| formula | space group | functional | effective mass of electrons [m0] |
|---|---|---|---|
| SrHOBr | P6_3mc, #186 | r2SCAN meta-GGA | 0.36 |